Relaxed structures from a DFT study of Cu on Ga's site at the Ga core of the Lomer edge dislocation in GaP (F-43m)

They can include metastable forms and reference structures, such as a clean host or a free molecule. Learned potentials proposed many of the starting structures, and made any amorphous part.

The defect in the dipole's cell (CuGa279P280, charge -2), relaxed in r2SCAN:
560
Lattice="19.1433 -19.3605 -1.9294 19.1434 19.3605 1.9258 0 0 15.4207" pbc="T T T"
Ga 19.189 -17.295 -0.001
P 17.374 -15.868 -0.001
P 21.203 -15.92 0
Ga 19.66 -11.77 0
Ga 23.5 -11.805 0.005
Ga 15.91 -11.669 -0.001
Ga 12.146 -11.505 -0.001
P 25.491 -10.451 -0.004
P 21.593 -10.387 -0.002
P 10.207 -10.254 0
P 14.077 -10.26 -0.001
P 17.82 -10.336 -0.001
Ga 8.294 -6.41 0
Ga 12.119 -6.41 0
Ga 15.869 -6.305 -0.001
Ga 19.585 -6.216 -0.001
Ga 23.442 -6.206 -0.002
Ga 27.375 -6.135 0
Ga 31.326 -6.135 0
P 10.207 -5.16 0.001
P 6.46 -5.02 0.001
P 13.953 -5.02 0
P 17.652 -4.833 0
P 21.461 -4.82 -0.002
P 25.35 -4.769 -0.002
P 33.35 -4.769 -0.002
P 29.35 -4.658 -0.002
Ga 8.996 -1.18 -0.002
Ga 11.418 -1.18 -0.002
Ga 5.344 -0.778 -0.001
Ga 15.069 -0.778 -0.003
Ga 1.487 -0.703 0.002
Ga 18.926 -0.703 0
Ga 22.818 -0.666 -0.002
Ga 35.882 -0.665 -0.003
Ga 26.775 -0.576 -0.002
Ga 31.926 -0.576 -0.002
P 18.801 -18.642 1.926
Ga 17.589 -14.505 1.926
Ga 21.412 -14.545 1.926
P 23.414 -13.207 1.926
P 19.546 -13.14 1.926
P 15.837 -12.995 1.927
Ga 10.207 -8.96 1.927
Ga 14.068 -8.965 1.927
Ga 17.822 -8.994 1.927
Ga 21.596 -8.996 1.926
Ga 25.477 -9.031 1.925
P 8.272 -7.703 1.928
P 12.141 -7.703 1.927
P 15.946 -7.622 1.927
P 19.686 -7.586 1.926
P 23.525 -7.606 1.926
P 27.416 -7.567 1.925
Ga 10.207 -3.875 1.928
Ga 6.58 -3.705 1.927
Ga 13.834 -3.705 1.927
Ga 17.449 -3.47 1.927
Ga 21.271 -3.444 1.926
Ga 25.214 -3.373 1.925
Ga 33.487 -3.373 1.925
Ga 29.35 -3.229 1.925
P 8.454 -2.423 1.927
P 11.959 -2.424 1.928
P 4.927 -2.114 1.931
P 15.486 -2.114 1.93
P 19.273 -2.055 1.927
P 23.135 -2.028 1.926
P 35.565 -2.028 1.925
P 27.146 -1.927 1.926
P 31.554 -1.927 1.925
Ga 7.968 1.864 1.923
Ga 12.446 1.864 1.922
Ga 3.931 2.032 1.931
Ga 16.483 2.032 1.929
Ga 20.369 2.066 1.926
Ga 24.165 2.121 1.926
Ga 34.536 2.121 1.925
Ga 27.699 2.574 1.925
Ga 31.002 2.574 1.925
P 6.031 3.329 1.941
P 14.382 3.329 1.94
P 18.355 3.441 1.928
P 22.183 3.492 1.926
P 25.755 3.769 1.925
P 32.947 3.77 1.925
P 29.35 4.12 1.925
Ga 16.057 7.556 1.934
Ga 19.898 7.59 1.928
Ga 23.647 7.692 1.926
Ga 27.411 7.856 1.926
P 10.207 8.866 1.933
P 14.066 8.909 1.925
P 17.964 8.973 1.927
P 21.737 9.025 1.926
P 25.48 9.1 1.926
Ga 19.971 13.144 1.927
Ga 23.688 13.056 1.926
Ga 16.116 13.154 1.927
P 18.096 14.541 1.927
P 21.904 14.527 1.928
P 10.207 3.031 2.005
Ga 8.259 7.377 1.985
Ga 12.155 7.377 1.985
Ga 23.5 -11.805 3.846
Ga 19.189 -17.294 3.853
P 17.374 -15.868 3.853
P 21.203 -15.92 3.852
Ga 19.66 -11.77 3.852
Ga 15.91 -11.669 3.854
Ga 12.146 -11.505 3.854
P 25.491 -10.451 3.855
P 21.593 -10.387 3.853
P 10.207 -10.254 3.855
P 14.077 -10.26 3.854
P 17.82 -10.336 3.854
Ga 8.294 -6.409 3.855
Ga 12.119 -6.409 3.854
Ga 15.867 -6.303 3.854
Ga 19.585 -6.215 3.854
Ga 23.441 -6.206 3.853
Ga 27.375 -6.135 3.851
Ga 31.326 -6.135 3.851
P 10.207 -5.158 3.855
P 6.461 -5.018 3.855
P 13.953 -5.018 3.855
P 17.651 -4.832 3.854
P 21.461 -4.82 3.854
P 25.35 -4.769 3.853
P 33.351 -4.769 3.853
P 29.35 -4.658 3.853
Ga 8.996 -1.174 3.855
Ga 11.417 -1.174 3.855
Ga 5.363 -0.761 3.855
Ga 15.05 -0.761 3.854
Ga 1.494 -0.7 3.856
Ga 18.92 -0.7 3.854
Ga 22.816 -0.665 3.853
Ga 35.885 -0.664 3.852
Ga 26.774 -0.576 3.853
Ga 31.927 -0.575 3.853
P 7.449 0.544 3.855
P 12.964 0.544 3.854
P 3.539 0.678 3.856
P 16.874 0.678 3.854
P 20.756 0.718 3.854
P 24.648 0.787 3.854
P 34.053 0.788 3.852
P 28.229 1.292 3.853
P 30.472 1.293 3.853
Cu 10.207 4.474 3.854
Ga 6.218 4.756 3.855
Ga 14.196 4.756 3.855
Ga 18.146 4.815 3.854
Ga 21.968 4.855 3.854
Ga 25.657 5.093 3.853
Ga 33.044 5.093 3.853
Ga 29.35 5.367 3.853
P 8.318 5.922 3.855
P 12.096 5.922 3.855
P 16.143 6.153 3.854
P 20.012 6.22 3.854
P 23.72 6.365 3.853
P 27.417 6.571 3.853
P 31.284 6.572 3.853
Ga 10.207 10.303 3.855
Ga 14.08 10.329 3.854
Ga 17.961 10.363 3.854
Ga 21.735 10.367 3.854
Ga 25.489 10.395 3.853
P 23.611 11.738 3.854
P 12.141 11.794 3.855
P 16.032 11.754 3.855
P 19.87 11.774 3.854
Ga 18.286 15.916 3.855
Ga 22.107 15.89 3.855
P 20.284 17.306 3.855
P 10.206 3.031 5.704
Ga 8.259 7.377 5.724
Ga 12.155 7.377 5.724
P 18.797 -18.643 5.781
Ga 21.41 -14.55 5.777
Ga 17.591 -14.505 5.781
P 23.415 -13.204 5.776
P 19.549 -13.14 5.78
P 15.839 -12.995 5.781
Ga 10.207 -8.96 5.782
Ga 14.068 -8.965 5.782
Ga 17.823 -8.994 5.781
Ga 21.597 -8.997 5.779
Ga 25.479 -9.029 5.774
P 8.272 -7.703 5.782
P 12.141 -7.703 5.782
P 15.946 -7.622 5.781
P 19.687 -7.586 5.781
P 23.525 -7.606 5.783
P 27.417 -7.567 5.779
Ga 10.207 -3.875 5.782
Ga 6.58 -3.705 5.783
Ga 13.834 -3.705 5.782
Ga 17.45 -3.47 5.78
Ga 21.271 -3.444 5.781
Ga 25.215 -3.373 5.78
Ga 33.486 -3.373 5.78
Ga 29.35 -3.229 5.78
P 8.454 -2.423 5.782
P 11.959 -2.424 5.782
P 4.927 -2.114 5.78
P 15.486 -2.114 5.778
P 19.273 -2.055 5.78
P 23.135 -2.028 5.781
P 35.565 -2.028 5.78
P 27.146 -1.927 5.781
P 31.554 -1.927 5.78
Ga 7.967 1.863 5.787
Ga 12.445 1.864 5.786
Ga 3.931 2.032 5.78
Ga 16.483 2.032 5.778
Ga 20.369 2.066 5.781
Ga 24.165 2.121 5.781
Ga 34.536 2.121 5.78
Ga 27.699 2.574 5.78
Ga 31.003 2.574 5.78
P 6.031 3.329 5.769
P 14.382 3.329 5.769
P 18.354 3.441 5.78
P 22.183 3.492 5.781
P 25.755 3.769 5.781
P 32.947 3.77 5.78
P 29.35 4.12 5.78
Ga 16.057 7.556 5.775
Ga 19.898 7.59 5.78
Ga 23.648 7.692 5.781
Ga 27.411 7.856 5.781
P 10.207 8.866 5.776
P 14.066 8.909 5.784
P 17.964 8.973 5.782
P 21.737 9.025 5.781
P 25.48 9.1 5.781
Ga 19.972 13.145 5.782
Ga 23.69 13.057 5.781
Ga 16.116 13.154 5.782
P 18.096 14.541 5.782
P 21.905 14.528 5.782
Ga 19.181 -17.297 7.708
P 17.371 -15.867 7.709
P 21.193 -15.918 7.707
Ga 19.661 -11.771 7.708
Ga 23.5 -11.81 7.704
Ga 15.911 -11.669 7.709
Ga 12.146 -11.505 7.709
P 25.495 -10.459 7.705
P 21.596 -10.388 7.707
P 10.207 -10.254 7.709
P 14.078 -10.261 7.709
P 17.822 -10.336 7.709
Ga 8.294 -6.41 7.71
Ga 12.119 -6.41 7.709
Ga 15.869 -6.305 7.709
Ga 19.586 -6.216 7.708
Ga 23.442 -6.206 7.709
Ga 27.376 -6.135 7.706
Ga 31.325 -6.135 7.706
P 10.206 -5.16 7.709
P 6.46 -5.02 7.709
P 13.954 -5.02 7.709
P 17.653 -4.833 7.707
P 21.462 -4.82 7.709
P 25.351 -4.77 7.708
P 33.35 -4.77 7.708
P 29.35 -4.658 7.708
Ga 8.995 -1.18 7.711
Ga 11.418 -1.18 7.711
Ga 5.343 -0.778 7.712
Ga 15.069 -0.778 7.71
Ga 1.488 -0.702 7.709
Ga 18.926 -0.702 7.707
Ga 22.818 -0.665 7.708
Ga 35.882 -0.665 7.707
Ga 26.775 -0.576 7.708
Ga 31.926 -0.575 7.708
P 7.427 0.522 7.7
P 12.985 0.523 7.699
P 3.532 0.675 7.706
P 16.881 0.675 7.704
P 20.76 0.718 7.708
P 24.65 0.787 7.709
P 34.051 0.788 7.707
P 28.23 1.293 7.708
P 30.472 1.293 7.708
Ga 10.207 4.398 7.657
Ga 6.172 4.709 7.694
Ga 14.241 4.709 7.694
Ga 18.147 4.81 7.705
Ga 21.967 4.854 7.708
Ga 25.656 5.093 7.708
Ga 33.045 5.094 7.708
Ga 29.35 5.368 7.708
P 8.257 5.964 7.694
P 12.157 5.963 7.693
P 16.141 6.157 7.705
P 20.009 6.22 7.708
P 23.719 6.365 7.708
P 27.417 6.571 7.708
P 31.284 6.572 7.708
Ga 10.207 10.305 7.693
Ga 14.079 10.331 7.704
Ga 17.96 10.363 7.708
Ga 21.735 10.367 7.708
Ga 25.489 10.395 7.708
P 23.611 11.738 7.708
P 12.14 11.793 7.709
P 16.032 11.754 7.712
P 19.87 11.774 7.709
Ga 18.286 15.916 7.709
Ga 22.107 15.89 7.708
P 20.284 17.306 7.708
P 18.795 -18.643 9.637
Ga 21.406 -14.552 9.636
Ga 17.59 -14.505 9.636
P 23.412 -13.202 9.636
P 19.548 -13.139 9.636
P 15.839 -12.994 9.637
Ga 10.207 -8.961 9.637
Ga 14.069 -8.965 9.637
Ga 17.824 -8.995 9.637
Ga 21.599 -8.999 9.636
Ga 25.484 -9.035 9.636
P 8.271 -7.704 9.637
P 12.142 -7.704 9.636
P 15.947 -7.624 9.636
P 19.689 -7.588 9.636
P 23.53 -7.611 9.636
P 27.418 -7.567 9.636
Ga 10.207 -3.881 9.637
Ga 6.578 -3.71 9.638
Ga 13.836 -3.71 9.637
Ga 17.456 -3.476 9.637
Ga 21.273 -3.445 9.636
Ga 25.216 -3.373 9.636
Ga 33.485 -3.373 9.635
Ga 29.35 -3.228 9.635
P 8.453 -2.429 9.636
P 11.96 -2.429 9.637
P 4.92 -2.124 9.637
P 15.493 -2.123 9.635
P 19.275 -2.056 9.635
P 23.137 -2.029 9.636
P 35.564 -2.029 9.635
P 27.147 -1.927 9.636
P 31.554 -1.926 9.635
Ga 7.874 1.825 9.632
Ga 12.539 1.825 9.632
Ga 3.903 2.018 9.636
Ga 16.511 2.018 9.634
Ga 20.376 2.064 9.636
Ga 24.167 2.121 9.636
Ga 34.534 2.121 9.635
Ga 27.7 2.574 9.635
Ga 31.002 2.575 9.636
P 10.207 2.981 9.638
P 6 3.33 9.634
P 14.414 3.33 9.633
P 18.364 3.443 9.636
P 22.186 3.493 9.636
P 25.756 3.77 9.636
P 32.946 3.771 9.635
P 29.35 4.12 9.636
Ga 8.271 7.394 9.621
Ga 12.142 7.394 9.621
Ga 16.057 7.55 9.632
Ga 19.896 7.589 9.635
Ga 23.646 7.691 9.636
Ga 27.411 7.855 9.636
P 10.207 8.875 9.633
P 14.062 8.902 9.634
P 17.961 8.972 9.636
P 21.735 9.024 9.636
P 25.479 9.1 9.636
Ga 19.971 13.144 9.636
Ga 23.688 13.056 9.636
Ga 16.115 13.154 9.638
P 18.095 14.54 9.637
P 21.904 14.527 9.635
Ga 19.181 -17.297 11.565
P 17.371 -15.867 11.564
P 21.193 -15.918 11.565
Ga 19.661 -11.771 11.565
Ga 23.5 -11.81 11.568
Ga 15.911 -11.669 11.565
Ga 12.146 -11.505 11.565
P 25.495 -10.458 11.567
P 21.596 -10.388 11.564
P 10.207 -10.254 11.565
P 14.078 -10.26 11.565
P 17.822 -10.336 11.565
Ga 8.294 -6.412 11.565
Ga 12.12 -6.412 11.565
Ga 15.87 -6.306 11.564
Ga 19.588 -6.218 11.564
Ga 23.443 -6.206 11.563
Ga 27.377 -6.135 11.565
Ga 31.324 -6.135 11.565
P 10.206 -5.162 11.565
P 6.459 -5.022 11.565
P 13.954 -5.022 11.565
P 17.655 -4.837 11.564
P 21.462 -4.821 11.563
P 25.352 -4.77 11.563
P 33.349 -4.77 11.563
P 29.35 -4.658 11.563
Ga 8.996 -1.188 11.565
Ga 11.418 -1.188 11.565
Ga 5.333 -0.786 11.566
Ga 15.08 -0.786 11.564
Ga 1.482 -0.707 11.566
Ga 18.931 -0.707 11.564
Ga 22.82 -0.666 11.564
Ga 35.881 -0.666 11.563
Ga 26.775 -0.576 11.563
Ga 31.926 -0.575 11.563
P 7.426 0.515 11.566
P 12.987 0.515 11.565
P 3.526 0.671 11.566
P 16.887 0.672 11.564
P 20.762 0.717 11.564
P 24.651 0.787 11.564
P 34.05 0.788 11.562
P 28.23 1.293 11.563
P 30.472 1.294 11.563
Ga 10.207 4.433 11.565
Ga 6.162 4.707 11.565
Ga 14.252 4.707 11.565
Ga 18.151 4.808 11.564
Ga 21.968 4.854 11.564
Ga 25.656 5.093 11.563
Ga 33.045 5.094 11.563
Ga 29.35 5.368 11.563
P 8.251 5.967 11.565
P 12.163 5.967 11.565
P 16.145 6.158 11.565
P 20.01 6.221 11.564
P 23.719 6.365 11.564
P 27.417 6.572 11.563
P 31.284 6.572 11.563
Ga 10.207 10.309 11.565
Ga 14.073 10.326 11.565
Ga 17.958 10.361 11.564
Ga 21.733 10.366 11.564
Ga 25.488 10.395 11.563
P 16.027 11.749 11.565
P 23.61 11.737 11.563
P 12.14 11.793 11.565
P 19.867 11.772 11.563
Ga 18.284 15.916 11.564
Ga 22.1 15.884 11.564
P 20.282 17.304 11.563
P 18.797 -18.643 13.493
Ga 17.591 -14.505 13.492
Ga 21.41 -14.55 13.495
P 23.415 -13.203 13.496
P 19.549 -13.139 13.492
P 15.839 -12.995 13.492
Ga 10.207 -8.961 13.493
Ga 14.068 -8.965 13.492
Ga 17.823 -8.994 13.492
Ga 21.597 -8.997 13.493
Ga 25.479 -9.029 13.497
P 8.272 -7.704 13.494
P 12.141 -7.704 13.493
P 15.946 -7.623 13.493
P 19.688 -7.587 13.492
P 23.526 -7.606 13.489
P 27.417 -7.567 13.492
Ga 10.207 -3.881 13.492
Ga 6.578 -3.71 13.492
Ga 13.836 -3.71 13.492
Ga 17.456 -3.477 13.491
Ga 21.274 -3.446 13.491
Ga 25.216 -3.373 13.491
Ga 33.485 -3.373 13.491
Ga 29.35 -3.229 13.492
P 8.453 -2.429 13.493
P 11.96 -2.429 13.494
P 4.92 -2.124 13.495
P 15.493 -2.123 13.493
P 19.276 -2.057 13.493
P 23.137 -2.029 13.491
P 35.564 -2.029 13.49
P 27.147 -1.927 13.491
P 31.554 -1.927 13.491
Ga 7.874 1.825 13.498
Ga 12.539 1.825 13.498
Ga 3.903 2.018 13.496
Ga 16.511 2.018 13.494
Ga 20.376 2.064 13.492
Ga 24.167 2.121 13.492
Ga 34.534 2.121 13.49
Ga 27.699 2.574 13.491
Ga 31.002 2.575 13.491
P 10.207 2.981 13.492
P 6 3.33 13.497
P 14.414 3.33 13.497
P 18.364 3.443 13.493
P 22.186 3.493 13.492
P 25.756 3.77 13.491
P 32.946 3.771 13.491
P 29.35 4.12 13.491
Ga 8.271 7.394 13.51
Ga 12.142 7.394 13.509
Ga 16.057 7.55 13.497
Ga 19.896 7.589 13.493
Ga 23.646 7.691 13.491
Ga 27.411 7.856 13.491
P 10.207 8.875 13.497
P 14.062 8.902 13.495
P 17.961 8.972 13.493
P 21.735 9.024 13.492
P 25.479 9.1 13.491
Ga 19.969 13.142 13.492
Ga 23.687 13.054 13.491
Ga 16.115 13.154 13.491
P 18.095 14.54 13.491
P 21.901 14.523 13.492
P 7.428 0.522 15.431
P 12.985 0.522 15.431
P 3.532 0.675 15.426
P 16.881 0.675 15.424
P 20.76 0.717 15.42
P 24.65 0.787 15.419
P 34.051 0.788 15.418
P 28.23 1.292 15.418
P 30.472 1.293 15.418
Ga 6.172 4.709 15.436
Ga 14.242 4.709 15.436
Ga 18.147 4.81 15.423
Ga 21.967 4.855 15.42
Ga 25.656 5.093 15.419
Ga 33.045 5.094 15.418
Ga 29.35 5.368 15.418
P 8.257 5.964 15.437
P 12.157 5.963 15.437
P 16.142 6.157 15.424
P 20.009 6.221 15.42
P 23.719 6.365 15.419
P 27.417 6.571 15.419
P 31.284 6.572 15.418
Ga 10.207 10.305 15.437
Ga 14.079 10.331 15.426
Ga 17.96 10.363 15.421
Ga 21.734 10.366 15.419
Ga 25.489 10.395 15.419
P 23.611 11.737 15.419
P 12.14 11.794 15.421
P 16.032 11.754 15.418
P 19.869 11.773 15.42
Ga 18.283 15.915 15.42
Ga 22.1 15.883 15.419
P 20.281 17.304 15.421
Ga 10.207 4.398 15.473
